First-principles data

We ran HSE06@PBE on a (001) slab of monoclinic hafnium oxide in P2_1/c (slab thickness = 7.8 Å) and found that its E_vac − E_CBM is 2.4 eV. Measurements on HfO2 (phase not stated) find an electron affinity of 2.7 eV. We ran DFT-PBE on a (11-20) slab of PbSnSSe in R3m (slab thickness = 4.3 Å) and found that its E_vac − E_CBM is 3.3 eV. When a (110) slab of β-gallium nitride (slab thickness = 8.0 Å) is calculated with DFT (LDA), the E_vac − E_CBM is 4.5 eV. When GaN (P63mc) is measured, the electron affinity is 4.1 eV (n-type). We ran PBE+D3(BJ) on a sheet of 1T-HfS2 in P-3m1 (3 layers) and found that its E_vac − E_CBM is 5.2 eV. When a (100) slab of ordered CdS0.8Se0.2 in Imm2 (slab thickness = 6.2 Å) is calculated with DFT-r2SCAN, the E_vac − E_CBM is 3.9 eV. We ran PBE+D3(BJ) on a (100) slab of guanajuatite (bismuth selenide) (slab thickness = 17.5 Å) and found that its E_vac − E_CBM is 4.4 eV. When the (100) surface of Sc3Al2N5 in C2/m (13.2 Å film) is calculated with DFT-PBEsol, the E_vac − E_CBM is 3.2 eV. When a (11-20) slab of ordered HgSe0.5Te0.5 in R3m (slab thickness = 4.6 Å) is calculated with DFT-r2SCAN, the E_vac − E_CBM is 3.9 eV. We ran DFT-PBEsol on a neutral Se-site vacancy (V_{Se}) (site 1 of 3) in a sheet of Sn2PtS3Se3 (27-atom supercell) (remark: doubtful) and found that its E_vac − E_CBM is 4.8 eV. When a (110) slab of potassium aluminum titanium oxide KAlTi2O6 in Amm2 (slab thickness = 4.3 Å) is calculated with DFT (LDA), the E_vac − E_CBM is 3.4 eV. We ran DFT (LDA) on an atomically thin sheet of α-platinum dioxide in P-3m1 (N = 3 layers) and found that its E_vac − E_CBM is 5.8 eV. We ran HSE06+D3(BJ) on a (11-20) slab of ordered Ga0.75Al0.25As in P3m1 (slab thickness = 6.0 Å) and found that its E_vac − E_CBM is 4.3 eV.